formula; space group; theory; ρ_calc [g/cm³]; signed distance to the hull of all other phases (positive above) [meV atom⁻¹]; cohesive energy [eV/atom]
BiAlTeO6; P312; DFT-r2SCAN; 6.81; -12; 4.63